Simulation summary

* the reaction Rh(acac)(CO)2(g) + 27/4 O2(g) → Rh(s) + 7 CO2(g) + 7/2 H2O(g), acac: acetylacetonate: CCSD(T) with measured sublimation enthalpies reaction enthalpy at 298 K -30.80 eV
* reaction MoF6(g) + 3 chd(g) → Mo(s) + 3 C6H6(g) + 6 HF(g), chd: 1,3-cyclohexadiene: ωB97M-V with measured sublimation enthalpies (remark: this method missed its lab check) reaction enthalpy at 298 K -1.32 eV
* reaction Ru(MeCp)2(g) + 17 CH3CH2OH(g) → Ru(s) + 17 CH3CHO(g) + 12 CH4(g): CCSD(T) with measured sublimation enthalpies reaction enthalpy at 298 K 1.60 eV
* reaction Ni(iPr-amd)2(g) + 4 SiH2I2(g) → NiSi2(s) + 2 CH3CH(CH3)NC(CH3)NC(CH3)CH3(g) + 2 SiI4(g) + 5 H2(g), iPr-amd: N,N'-diisopropylacetamidinate: ωB97M(2) with measured sublimation enthalpies and rev-vdW-DF2's formation energy of the solid (remark: the same calculation in ωB97M-V missed its lab check) reaction enthalpy at 298 K -0.48 eV
* the reaction Ir(C2H4)2Cp(g) + 5/4 (CH3)3CNH2(g) → Ir(s) + 51/8 C2H4(g) + 5/4 HCN(g): ωB97M-V with measured sublimation enthalpies (remark: this method missed its lab check) reaction enthalpy at 298 K 4.57 eV
* reaction 8 Al(CH3CH(CH2)CH3)3(g) + Ta(CH3)3Cl2(g) → Al3Ta(s) + 3 Al(CH3CH(CH2)CH3)2(CH3)(g) + 2 Al(CH3CH(CH2)CH3)2Cl(g) + 14 CH3C(CH2)CH3(g) + 7 H2(g): ωB97M-V with measured sublimation enthalpies and rev-vdW-DF2's formation energy of the solid (remark: this method missed its lab check) reaction enthalpy at 298 K 6.64 eV
* reaction TiCl4(g) + 14/3 Al(CH3)2Cl(g) + 7/2 H2(g) → TiAl(s) + 7/3 Al(CH3)Cl2(g) + 4/3 AlCl3(g) + 7 CH4(g): CCSD(T) with measured sublimation enthalpies and rev-vdW-DF2's formation energy of the solid reaction enthalpy at 298 K -4.49 eV
* the reaction RuCp2(g) + 2.024 Al(CH3)3(g) → RuAl(s) + 1.024 Al(CH3)2Cp(g) + 4/3 CpH(g) + 47/21 CH4(g): ωB97M(2) with measured sublimation enthalpies and rev-vdW-DF2's formation energy of the solid (remark: the same calculation in ωB97M-V missed its lab check) reaction enthalpy at 298 K -1.06 eV
* reaction 3 IrCp(CO)2(g) + 5 SiH4(g) → Ir3Si5(s) + 3 CpH(g) + 6 CO(g) + 17/2 H2(g): CCSD(T) with measured sublimation enthalpies and rev-vdW-DF2's formation energy of the solid reaction enthalpy at 298 K -3.39 eV
* reaction 2 Ru(EtCp)2(g) + 3 SiH2I2(g) → Ru2Si3(s) + 4 cyclo[C(CHCH3)CHCHCHCH](g) + 5 H2(g) + 3 I2(g): ωB97M-V with measured sublimation enthalpies and rev-vdW-DF2's formation energy of the solid (remark: this method missed its lab check) reaction enthalpy at 298 K 5.99 eV
* reaction Ru(acac)2(CO)2(g) + 10 SiHCl3(g) → RuSi(s) + 5 SiCl4(g) + 4 SiCl2(g) + 5 C2H2(g) + 2 CO(g) + 2 H2(g) + 2 HCl(g) + 4 H2O(g), acac: acetylacetonate: ωB97M-V with measured sublimation enthalpies and rev-vdW-DF2's formation energy of the solid (remark: this method missed its lab check) reaction enthalpy at 298 K 17.55 eV
* reaction 1/2 [Al(N(CH3)2)3]2(g) + IrCp(CO)2(g) → IrAl(s) + CpH(g) + 3 CH3NCH2(g) + 2 CO(g) + H2(g): ωB97M-V with measured sublimation enthalpies and rev-vdW-DF2's formation energy of the solid (remark: this method missed its lab check) reaction enthalpy at 298 K 4.19 eV